DFT results

r2SCAN predicts that an O atom (bonded to 2 In and 2 Zn; to 2 In and 1 Zn without the defect; 3.47 Å from the defect) at interstitial H (charge +1; as a hydroxyl; nearest metals Ga at 2.3 Å, Zn at 2.5 Å, In at 2.6 Å, In at 2.9 Å and Ga at 2.9 Å) in amorphous In-Ga-Zn oxide (In:Ga:Zn = 1:3:6) (remark: not checked against measurements; a learned potential made the glass; without the cell's charged background, about 0.2 eV higher per unit of positive charge; with the core hole its sign may differ) has an initial-state O 1s binding-energy shift (relative to its element's mean in the defect-free film) of -0.01 eV and an initial-state O 1s binding-energy shift (relative to the same atom without the defect) of 0.33 eV. r2SCAN-D4//ωB97X-D3(BJ) gives the gas-phase dissociation SeH(NEtMe) → Se(NEtMe) + H (remark: not checked against measurements) a bond dissociation energy at 0 K of 2.61 eV. HSE06 gives CaNiGe (space group P4/nmm, no. 129) (r2SCAN structure) a product ρλ of resistivity and mean free path (constant mean free path, along a) of 9.20 ×10⁻¹⁶ Ω m², a product ρλ of resistivity and mean free path (constant mean free path, along c) of 27.7 ×10⁻¹⁶ Ω m² and a product ρλ of resistivity and mean free path (constant mean free path, from the conductivity's mean over directions) of 11.8 ×10⁻¹⁶ Ω m². HSE06+D3(BJ) gives an S vacancy near the interface of h-BN on monolayer MoS2 (1.5 Å into the monolayer MoS2 from interface 2, at a site bonded to 3 Mo, Fermi level at the VBM of monolayer MoS2, against orthorhombic S8) (remark: one site in one model; not converged with the cell's size; a broken-symmetry spin state; not checked against measurements) a formation energy (charge -1) of 5.01 eV. DD-r2SCAN predicts that the complex formed by Pt at a substitutional site and Sn at a substitutional site in c-Si (net spin 0 μB at charge +2 and 1 μB at charge +1) (remark: from an extrapolated curve; such barriers missed their lab check, and real ones can be far lower) has a classical capture barrier from the configuration-coordinate curves (electron capture at charge +2) of 1.97 eV. LAK on r2SCAN geometries gives an O atom (bonded to 2 Ga and 1 Zn; 2.76 Å from the defect) at an O vacancy (charge +2; the missing O was bonded to 1 In and 2 Ga; nearest metals Ga at 2.3 Å, In at 2.3 Å, Ga at 2.8 Å, Ga at 3.2 Å and Ga at 3.2 Å) in amorphous oxide with a metal composition of In:Ga:Zn = 1:3:2 (remark: such values missed their lab check; a learned potential made the glass) a quadrupole coupling C_Q of ¹⁷O of 5.70 MHz. DD-PBE0 + transition-state theory with r2SCAN prefactors predicts that interstitial hydrogen in amorphous indium gallium oxide (In:Ga = 1:2) (180-atom sample no. 1) (remark: a learned potential made the glass; the activation energy is too high, to judge by measurements; the highest saddle's energy is only estimated) has a log10 of the defect's diffusivity in cm²/s (at 100 °C, Fermi level at the conduction band minimum, with trapping at charge -1) of -24.0, a log10 of the defect's diffusivity in cm²/s (at 200 °C, Fermi level at the conduction band minimum, with trapping at charge -1) of -19.0, a log10 of the defect's diffusivity in cm²/s (at 300 °C, Fermi level at the conduction band minimum, with trapping at charge -1) of -15.8 and a log10 of the defect's diffusivity in cm²/s (at 400 °C, Fermi level at the conduction band minimum, with trapping at charge -1) of -13.5. transition-state theory on rev-vdW-DF2//r2SCAN+rVV10 predicts that methoxo(methyl)bis(methylcyclopentadienyl)hafnium adsorbed on a full inhibitor layer of (dimethylamino)trimethylsilane (bound by SiMe3(NMe2) + H* → SiC3H9* + C2H7N; 2.5 per nm²) on a-HfO2 (6.7 OH/nm²) (1.19 nm² cell) (remark: not checked against measurements; one patch of a glass that a learned potential made; with estimated vibrations) has a log10 of the rate constant of molecular desorption in s⁻¹ (150 °C) of 12.1. r2SCAN gives a free-standing 1.8 nm thick (111) film of RhAl (space group Pm-3m) (21 atomic layers, both faces Al-terminated, 300 K, current along [10-1], by projection on atomic spheres) a share of the ballistic conductance (layer 7 from the top, Al) of 0.9 %, a share of the ballistic conductance (layer 8 from the top, Rh) of 7.7 %, a share of the ballistic conductance (layer 9 from the top, Al) of 0.7 %, a share of the ballistic conductance (layer 10 from the top, Rh) of 6.9 % and a share of the ballistic conductance (layer 11 from the top, Al) of 0.6 %. r2SCAN+rVV10 predicts that the reaction Ru(chd)(CO)3 → Ru(chd)(CO)2* + CO* (Ru(chd)(CO)3 = tricarbonyl(1,3-cyclohexadiene)ruthenium) at a full inhibitor layer of butanal (bound by butanal → C4H7O* + ½ H2; 3.8 per nm²) on bare Ru(0001) (1.57 nm² cell) (remark: an unconfirmed saddle) has a Bader charge of the reacting C atom at the transition state of 0.63 e. PBE0-D3(BJ) on r2SCAN+rVV10 geometries predicts that the reaction Si-N + H2O → Si-OH + H-N of one molecule with one Si-N bond in H-containing amorphous SiBCN (8 at.% H, simulated as Si28B24N54C8H10) (at one 1.72 Å bond picked as typical, with the attacked Si bonded to 3 N and 1 C, and the leaving N to 1 B and 2 Si at angles of 108° and 117° to the bond) (remark: barely checked against measurements; the glass is a bond-switching model; other bonds change too; this glass's gap and easiest reactions may be those of defects; probably about 0.2 eV too low, to judge by coupled cluster on molecules; the attacked bond doesn't fully break) has a transition-state energy (relative to the free gas and the empty glass) of 3.14 eV. RPBE ΔSCF on r2SCAN+rVV10 geometries gives a Cl atom (bonded to Al and 2 Ru of the surface) of adsorbed atomic Cl on bare RuAl(110) (coverage 1.00 per nm²) (remark: not checked against measurements) a core-level Cl 2p3/2 binding-energy shift (relative to Cl bonded to H in gaseous HCl, after adding the adsorbate-free surface's work function) of -3.90 eV. r2SCAN predicts that an O atom (bonded to 2 In, 1 Ga and 1 Zn at 1.90 to 2.30 Å) in amorphous oxide with a metal composition of In:Ga:Zn = 4:2:3 (defect-free, quenched sample 5) (remark: such values missed their lab check; a learned potential made the glass) has a quadrupole coupling C_Q of ¹⁷O of -2.33 MHz and a field-gradient asymmetry η of 0.89. PBEsol on r2SCAN geometries predicts that Mg_Ta in a-Ru50Ta50 (mean over sites) (remark: the same calculation in r2SCAN missed its lab check; a learned potential made the glass; only 2 sites gave a value; sites were chosen for an easy hop of the host's atom) has an activation energy of the vacancy hop relative to Ta's own (barrier difference less binding) of -0.70 eV. r2SCAN+rVV10 gives a free-standing (100) film of 8 cation layers cut from tetragonal (P42/nmc) ZrO2 (indexed on a 3.6 × 3.6 × 5.2 Å cell, with 1 HCl taken up on each face per 37 Å² cell) (remark: not checked against measurements) an effective coordination number in cation layer 1 (counted from the surface, mean of both faces) of 5.8, an effective coordination number in cation layer 2 (counted from the surface, mean of both faces) of 6.9, an effective coordination number in cation layer 3 (counted from the surface, mean of both faces) of 6.45 and an effective coordination number in cation layer 4 (counted from the surface, mean of both faces) of 6.6. LAK on r2SCAN geometries predicts that an In atom (bonded to 5 O at 2.07 to 2.22 Å) in low-density amorphous InGaZnO4 (4.75 g/cm³) (defect-free, quenched sample 3) (remark: such values missed their lab check, which had only other elements; a learned potential made the glass) has a quadrupole coupling C_Q of ¹¹⁵In of -202 MHz. transition-state theory on optB88-vdW//r2SCAN+rVV10 predicts that the reaction MoCl5 → MoCl4* + Cl* at a full inhibitor layer of butylphosphonic acid (bound by BuPO3H2 → PC4H10O3* + ½ H2; 5.6 per nm²) on bare TiN(100) surface (1.78 nm² cell, gas at 10 Pa) (remark: not checked against measurements; a surface atom is drawn up, over an unknown barrier; from a constrained structure, not a true saddle; with estimated vibrations) has a log10 of the reaction probability per collision (400 °C) of -43.5. HSE06 predicts that nitrogen vacancy near the Al2O3/GaN(0001) interface (1.5 Å into the GaN from interface 1, the Ga face, (0001), of GaN against Al2O3, at a site bonded to 4 Ga) (remark: one site in one model; the defect moves or rebonds away from this site; this method missed its lab check) has an isotropic Ga-69 hyperfine coupling of the atom with the most spin (charge state +2) of 2605.5 MHz. rev-vdW-DF2//r2SCAN+rVV10 gives the reaction O-SiH2(NHtBu)* + H2O → O-SiH2(OH)* + tBuNH2 (co-reactant's ligand exchange; following O-H* + SiH2(NHtBu)2 → O-SiH2(NHtBu)* + tBuNH2; the grafted Si is bonded to one O of the surface) on α-cristobalite SiO2(101) with 4.9 single silanols per nm² (1.63 nm² cell) (remark: r2SCAN+rVV10 missed its lab check on barriers; the saddle covers only part of the step) an activation barrier (from the adsorbed state) of 0.54 eV, a transition-state energy (relative to the separated reactants) of -0.18 eV, a reverse barrier (from the adsorbed products) of 1.02 eV and an overall barrier (largest rise from any state to a later one, desorption included) of 0.89 eV. PBEsol predicts that an isolated Ru adatom on a pseudomorphic Co monolayer on Cu(111) (remark: the same calculation in r2SCAN+rVV10 missed its lab check on metal adatoms; the added element's arrangement is assumed) has an adsorption energy from the free atom (negative if bound) of -6.001 eV. transition-state theory on r2SCAN-D4//PBE0-D3(BJ) with Lindemann falloff gives the gas-phase reaction Al(CH2CHCH2)(CH3)2 → AlH(CH3)2 + CH2CCH2 (remark: the same calculation in ωB97M-V missed its lab check on main-group rates; the saddle lies below the separated products; a bond opens before this saddle, over an unknown barrier) a log10 of an upper bound on the rate constant in s⁻¹ (300 °C, in 100 Pa of N2) of -3.0. transition-state theory on r2SCAN+rVV10 predicts that MoO2Br2 adsorbed on a full inhibitor layer of acetylacetone (enol) (bound by Hacac → C5H7O2* + ½ H2; 3.3 per nm²), less one molecule per cell, on Mo(110) (clean surface) (1.54 nm² cell, gas at 10 Pa) (remark: not checked against measurements; with estimated vibrations) has a log10 of the equilibrium fractional coverage by the intact molecule, ignoring reactions (400 °C) of 0.0. LDA predicts that polar orthorhombic (Pca21) HfO2 with Ca on 3.12% of the cation sites and compensating vacancies on 1.56% of the O sites ((111) film at -3% biaxial strain, one quasi-random Hf31CaO63 cell, single domain, axis 1 the long one and 3 along the polarization as counted from fluorite) (remark: not checked against measurements) has an elastic constant C11 of 462 GPa, an elastic constant C22 of 419 GPa, an elastic constant C33 of 387 GPa, an elastic constant C23 of 145 GPa, an elastic constant C13 of 164 GPa and an elastic constant C12 of 204 GPa. r2SCAN+rVV10//rev-vdW-DF2 predicts that an adsorbate layer of (CH3)3CN on Mo3Si(110) with Si termination (2.03 nm² cell) (remark: not checked against measurements; the surface itself rearranges; a forced packing, past saturation; may be far too high, as forms that rebuild the surface were set aside) has a mean formation energy per adsorbate (4.9 per nm², against CH4(g), NH3(g) and H2(g)) of 3.80 eV.